{"formula": "NbPS", "sg": "#71", "case": "(001)-oriented surface, film 18.0 angstroms in thickness", "xc": "r2SCAN", "work function [eV]": 5.19}
{"formula": "Ta₂W₂Mo", "sg": "#42", "case": "(010)-oriented surface, film 4.6 angstroms in thickness", "xc": "PBEsol", "work function [eV]": 4.71}
{"formula": "Pr₂O₃", "sg": "#164", "case": "(0001)-oriented surface, film 5.9 angstroms in thickness", "xc": "PBEsol", "work function [eV]": 3.18, "measured": "Pr2O3 (phase not stated): work function 2.8 eV (apparent, from Richardson plot, thermionic emission)"}
{"formula": "C49-TiSi₂", "case": "(001)-oriented surface, film 5.3 angstroms in thickness", "xc": "revPBE", "work function [eV]": 4.18, "measured": "TiSi2 (Fddd): work function 3.95 eV"}
{"formula": "anatase-type SnO₂", "case": "(001)-oriented surface, film 5.2 angstroms in thickness", "xc": "PBEsol", "remark": "doubtful: the k-mesh, or the interpolation on it, may be too coarse", "work function [eV]": 5.99, "measured": "SnO2 (rutile, P42/mnm): work function 4.9 eV (nominal, varies with doping and surface)"}
{"formula": "Nb₄N₅", "sg": "#87", "case": "(001)-oriented surface, film 8.6 angstroms in thickness", "xc": "rev-vdW-DF2", "work function [eV]": 3.62}
{"formula": "SnZnTe₂", "sg": "#160", "case": "freestanding sheet, 3 layers thick", "xc": "PBE+D3(BJ)", "remark": "doubtful", "work function [eV]": 5.58}
{"formula": "FeCoB", "sg": "Ima2", "case": "(010) surface, 7.6 Å film", "xc": "PBE", "work function [eV]": 3.84}
{"formula": "TaN", "sg": "#194", "case": "(10-10)-oriented surface, film 7.7 angstroms in thickness", "xc": "PBEsol", "work function [eV]": 4.00, "measured": "TaN (phase not stated): work function 4.3 eV (film, approximate, gate metal)"}
{"formula": "Ta₅As₄", "sg": "#87", "case": "(110)-oriented surface, film 6.9 angstroms in thickness", "xc": "PBE", "work function [eV]": 3.95}
{"formula": "Nb₃CN₂", "sg": "#71", "case": "(010)-oriented surface, film 6.6 angstroms in thickness", "xc": "PBE", "work function [eV]": 3.29}
{"formula": "CaMnSi", "sg": "#129", "case": "(100)-oriented surface, film 9.7 angstroms in thickness", "xc": "r2SCAN+rVV10", "remark": "doubtful", "work function [eV]": 3.38}
{"formula": "IrO₂", "sg": "#136", "case": "(001)-oriented surface, film 4.7 angstroms in thickness", "xc": "PBEsol", "work function [eV]": 4.86}
{"formula": "L10 NiZn", "sg": "P4/mmm", "case": "(110) surface, 5.8 Å film", "xc": "PBEsol", "work function [eV]": 4.63}
{"formula": "NiIn₂", "sg": "#140", "case": "(101)-oriented surface, film 8.4 angstroms in thickness", "xc": "PBEsol", "work function [eV]": 4.13}
{"formula": "Ti₃MoN₂", "sg": "#44", "case": "(100)-oriented surface, film 4.2 angstroms in thickness", "xc": "PBEsol", "work function [eV]": 3.38}